DFT results

We ran DFT-r2SCAN on a neutral In vacancy in Al3In (I4/mmm) (36-atom cell) and found that its density of states within about 0.4 eV of the Fermi level is 0.428 states/eV per atom. We ran DFT-PBEsol on a neutral W vacancy in TaWTiN₃ (No. 143) (36-atom supercell) and found that its density of states within about 0.4 eV of the Fermi level is 0.236 states/eV per atom. When TiNb2TaC4 (P2/m) is calculated with r2SCAN+D3(BJ)-ATM+SOC, the density of states within about 0.4 eV of the Fermi level is 0.324 states/eV per atom. When HfZrMo₄ (No. 216) is calculated with DFT (LDA), the density of states within about 0.4 eV of the Fermi level is 0.600 states/eV per atom. When MAX-phase Ti₂GaC is calculated with WC, the density of states within about 0.4 eV of the Fermi level is 0.379 states/eV per atom. We ran optB88-vdW on Nb₃AlCN₃ (No. 25) and found that its density of states within about 0.4 eV of the Fermi level is 0.336 states/eV per atom. When YbScSi2 (Amm2) (under +0.75% of biaxial strain in the (100) plane (on the ordered crystal's own axes)) is calculated with DFT-r2SCAN, the density of states within about 0.4 eV of the Fermi level is 0.518 states/eV per atom. We ran WC on FeW₇Ni₂ (No. 38) and found that its density of states within about 0.4 eV of the Fermi level is 0.670 states/eV per atom, its spin polarisation near the Fermi level is 8.24 % and its largest spin moment on one atom is 2.063 μB. When NbMoS₄ (No. 51) is calculated with PBE+D3(BJ), the density of states within about 0.4 eV of the Fermi level is 0.452 states/eV per atom. We ran DFT-r2SCAN on MgCu2-type YNi₂ and found that its density of states within about 0.4 eV of the Fermi level is 0.637 states/eV per atom. When Nb substituting for Ta in AlB2-type TaB2 (P6/mmm) (under +0.75% of biaxial strain in the (0001) plane, 1 in 8) is calculated with DFT-PBEsol, the density of states within about 0.4 eV of the Fermi level is 0.320 states/eV per atom. When substitutional Al on the Ni site (site 2 of 3) in CoNi₃Si₄ (No. 6) (+2% biaxial strain in the (100) plane (indexed on the ordered cell), 16.7% Al doping) is calculated with DFT-PBE, the density of states within about 0.4 eV of the Fermi level is 0.335 states/eV per atom. We ran DFT-PBEsol on Hf₄C₃N (No. 221) and found that its density of states within about 0.4 eV of the Fermi level is 0.177 states/eV per atom. When substitutional W in bcc Mo (dopant: W, 12.5%) is calculated with WC, the density of states within about 0.4 eV of the Fermi level is 0.601 states/eV per atom. We ran DFT-PBEsol on WTi₃C₄ (No. 166) and found that its density of states within about 0.4 eV of the Fermi level is 0.280 states/eV per atom. When substitutional Al on the Si site (next to 2 Ge, 2 Ir and 4 Pt) in IrPtGeSi (No. 6) (dopant: Al, 12.5%) is calculated with DFT-PBEsol, the density of states within about 0.4 eV of the Fermi level is 0.212 states/eV per atom. We ran r2SCAN+D3(BJ)-ATM+SOC on Sn₂Si₄C₅Ge (No. 8) and found that its density of states within about 0.4 eV of the Fermi level is 0.054 states/eV per atom. When substitutional Re on the W site (site 1 of 2) in W₂MoCrC₄ (No. 25) (dopant: Re, 12.5%) is calculated with DFT-PBEsol, the density of states within about 0.4 eV of the Fermi level is 0.215 states/eV per atom. We ran DFT-PBEsol on Au8PbGe3 (P-4m2) and found that its density of states within about 0.4 eV of the Fermi level is 0.397 states/eV per atom and its highest zone-centre vibration of the computed cell is 216.4 cm⁻¹. When substitutional Bi on the Cu site in HgBa₂CuO₄ (No. 123) (1/4 substitution) is calculated with DFT-PBE (remark: doubtful), the density of states within about 0.4 eV of the Fermi level is 0.217 states/eV per atom. When Li₃CoN₂ (No. 15) is calculated with DFT-PBE, the density of states within about 0.4 eV of the Fermi level is 0.384 states/eV per atom, the spin polarisation near the Fermi level is 5.91 % and the largest spin moment on one atom is 0.208 μB. When CoNiCu (No. 156) is calculated with DFT-r2SCAN, the density of states within about 0.4 eV of the Fermi level is 0.879 states/eV per atom, the spin polarisation near the Fermi level is -67.95 % and the largest spin moment on one atom is 1.904 μB. We ran DFT-r2SCAN on WMoO₂S₂ (No. 187) and found that its density of states within about 0.4 eV of the Fermi level is 0.134 states/eV per atom. When Cu₁₂AlZnBi₂ (No. 187) is calculated with DFT-PBEsol, the density of states within about 0.4 eV of the Fermi level is 0.316 states/eV per atom.